First-principles data

When Pt3B in P6322 is calculated with r2SCAN, the ⟨q$_{Bader}$⟩(Pt) is -0.16 e and the ⟨q$_{Bader}$⟩(B) is 0.49 e.
When FeNi$_2$BiO$_6$ in R3, #146 is calculated with r2SCAN+U, the ⟨q$_{Bader}$⟩(Bi) is 2.54 e, the ⟨q$_{Bader}$⟩(Ni) is 1.33 e, the ⟨q$_{Bader}$⟩(Fe) is 1.94 e and the ⟨q$_{Bader}$⟩(O) is -1.19 e.
When Ta5Ga in Cmmm is calculated with r2SCAN, the ⟨q$_{Bader}$⟩(Ta) is 0.15 e and the ⟨q$_{Bader}$⟩(Ga) is -0.77 e.
We ran r2SCAN on Zn$_4$CoSc$_5$ in P4/mmm, #123 and found that its ⟨q$_{Bader}$⟩(Sc) is 1.45 e, its ⟨q$_{Bader}$⟩(Co) is -1.62 e and its ⟨q$_{Bader}$⟩(Zn) is -1.40 e.
We ran r2SCAN+rVV10 on C9H10N4O in P-1 and found that its ⟨q$_{Bader}$⟩(C) is 0.52 e, its ⟨q$_{Bader}$⟩(H) is 0.20 e, its ⟨q$_{Bader}$⟩(O) is -1.16 e and its ⟨q$_{Bader}$⟩(N) is -1.37 e.
When Cs2HgOH in P21/m is calculated with r2SCAN+rVV10, the ⟨q$_{Bader}$⟩(Cs) is 0.72 e, the ⟨q$_{Bader}$⟩(Hg) is -0.58 e, the ⟨q$_{Bader}$⟩(O) is -1.34 e and the ⟨q$_{Bader}$⟩(H) is 0.47 e.
When Fe$_3$WP$_6$O$_{24}$ in R3, #146 is calculated with r2SCAN+U, the ⟨q$_{Bader}$⟩(Fe) is 2.11 e, the ⟨q$_{Bader}$⟩(W) is 3.35 e, the ⟨q$_{Bader}$⟩(P) is 3.90 e and the ⟨q$_{Bader}$⟩(O) is -1.38 e.
When RhNa$_2$F$_5$ in Cmcm, #63 is calculated with r2SCAN, the ⟨q$_{Bader}$⟩(Na) is 0.91 e, the ⟨q$_{Bader}$⟩(Rh) is 1.69 e and the ⟨q$_{Bader}$⟩(F) is -0.70 e.